Calculated properties

With r²SCAN0, we obtain for Li$_{2}$BeCl$_{4}$ (space group #62) a formation enthalpy of -1.94 eV atom⁻¹. Experiment gives Li2BeCl4 (phase not stated) a formation enthalpy of -1.9544 eV/atom (298 K).